According to DFT-PBEsol, CaPdO<sub>3</sub> (space group P6<sub>3</sub>22, #182) has a ⟨ε<sub>∞</sub>⟩ of 5.480 and a mean long-wavelength refractive index of 2.341.

At the DFT-r2SCAN level, CaGaBSnO<sub>6</sub> (space group R3, #146) shows a ⟨ε<sub>∞</sub>⟩ of 3.375, a mean long-wavelength refractive index of 1.837 and a birefringence (n<sub>e</sub> − n<sub>o</sub>) of -0.139.

At the DFT-PBEsol level, Na<sub>2</sub>InGaS<sub>4</sub> (space group I-4, #82) shows a ⟨ε<sub>∞</sub>⟩ of 4.670, a mean long-wavelength refractive index of 2.161 and a birefringence (n<sub>e</sub> − n<sub>o</sub>) of 0.014.

According to DFT-PBEsol, K<sub>2</sub>MgSnS<sub>4</sub> (space group I-42m, #121) has a ⟨ε<sub>∞</sub>⟩ of 4.692, a mean long-wavelength refractive index of 2.166 and a birefringence (n<sub>e</sub> − n<sub>o</sub>) of 0.159.

At the DFT-PBEsol level, GaSiGe<sub>2</sub>C<sub>3</sub>N (space group Pm, #6) shows a ⟨ε<sub>∞</sub>⟩ of 7.292 and a mean long-wavelength refractive index of 2.700.

At the DFT-PBEsol level, SnSi<sub>5</sub>N<sub>8</sub> (space group F-43m, #216) shows a ⟨ε<sub>∞</sub>⟩ of 5.774, a mean long-wavelength refractive index of 2.403 and a birefringence (n<sub>e</sub> − n<sub>o</sub>) of 0.000.

At the DFT-PBEsol level, Ga<sub>4</sub>Al<sub>2</sub>As<sub>3</sub>P<sub>3</sub> (space group C2, #5) (remark: doubtful) shows a ⟨ε<sub>∞</sub>⟩ of 10.89 and a mean long-wavelength refractive index of 3.300.

At the DFT-PBEsol level, BeZn<sub>3</sub>S<sub>4</sub> (space group P-43m, #215) shows a ⟨ε<sub>∞</sub>⟩ of 5.911, a mean long-wavelength refractive index of 2.431 and a birefringence (n<sub>e</sub> − n<sub>o</sub>) of 0.000.

According to DFT-PBEsol, half-Heusler VCoGe (remark: doubtful) has a ⟨ε<sub>∞</sub>⟩ of 28.33 and a mean long-wavelength refractive index of 5.322.

At the EV93 level, BaTiP<sub>2</sub>O<sub>8</sub> (space group P-3, #147) shows a ⟨ε<sub>∞</sub>⟩ of 3.564, a mean long-wavelength refractive index of 1.888 and a birefringence (n<sub>e</sub> − n<sub>o</sub>) of -0.073.

At the DFT-PBEsol level, MgPdO3 (space group R-3) shows a ⟨ε<sub>∞</sub>⟩ of 7.215 and a mean long-wavelength refractive index of 2.686.

According to EV93, GeHfO3 (space group R3m) has a ⟨ε<sub>∞</sub>⟩ of 4.517, a mean long-wavelength refractive index of 2.125 and a birefringence (n<sub>e</sub> − n<sub>o</sub>) of -0.100.

According to DFT-PBEsol, ScGaAl<sub>2</sub>N<sub>4</sub> (space group Pm, #6) has a ⟨ε<sub>∞</sub>⟩ of 5.562 and a mean long-wavelength refractive index of 2.358.

At the DFT-PBEsol level, Cs2KHSe2O8 (space group C2/m) shows a ⟨ε<sub>∞</sub>⟩ of 2.638 and a mean long-wavelength refractive index of 1.624.

At the HLE16 level, B<sub>5</sub>P<sub>2</sub>AsBi<sub>2</sub> (space group P1, #1) shows a ⟨ε<sub>∞</sub>⟩ of 11.74 and a mean long-wavelength refractive index of 3.426.

At the EV93 level, Yb6O6Se2S (space group P-31m) shows a ⟨ε<sub>∞</sub>⟩ of 5.097, an E<sub>onset</sub> (α = 10 μm⁻¹) of 4.629 eV, a spectral reflectance at 589 nm of 16.46 %, a refractive index at a wavelength of 589 nm of 2.366, a 589 nm extinction coefficient of 0.000 and a refractive index at a wavelength of 193 nm of 3.112.

At the DFT-PBEsol level, Cs<sub>3</sub>Au<sub>2</sub>I (space group P4/mmm, #123) shows a ⟨ε<sub>∞</sub>⟩ of 4.806 and a mean long-wavelength refractive index of 2.192.

At the DFT (LDA) level, Ge<sub>3</sub>SeTe<sub>2</sub> (space group P3m1, #156) (remark: doubtful) shows a ⟨ε<sub>∞</sub>⟩ of 31.33 and a mean long-wavelength refractive index of 5.597.

According to GAM, Cu2Al2SeTe3 (space group C2) (remark: doubtful) has a ⟨ε<sub>∞</sub>⟩ of 8.827 and a mean long-wavelength refractive index of 2.971.

At the EV93 level, TlSbTeO<sub>6</sub> (space group P312, #149) shows a ⟨ε<sub>∞</sub>⟩ of 3.496, a mean long-wavelength refractive index of 1.870 and a birefringence (n<sub>e</sub> − n<sub>o</sub>) of -0.081.

According to DFT-PBEsol, KLi<sub>2</sub>Sb (space group Pmmn, #59) (remark: doubtful) has a ⟨ε<sub>∞</sub>⟩ of 6.839 and a mean long-wavelength refractive index of 2.615.

At the DFT-PBEsol level, Zn<sub>2</sub>SnGeO<sub>6</sub> (space group R3, #146) shows a ⟨ε<sub>∞</sub>⟩ of 4.856 and a mean long-wavelength refractive index of 2.204.

According to DFT-PBEsol, La<sub>2</sub>YScO<sub>6</sub> (space group R3, #146) has a ⟨ε<sub>∞</sub>⟩ of 4.636, a mean long-wavelength refractive index of 2.153 and a birefringence (n<sub>e</sub> − n<sub>o</sub>) of -0.047.

According to r2SCAN+D3(BJ), Li<sub>3</sub>Al<sub>2</sub>GaO<sub>6</sub> (space group Cm, #8) has a ⟨ε<sub>∞</sub>⟩ of 3.026 and a mean long-wavelength refractive index of 1.740.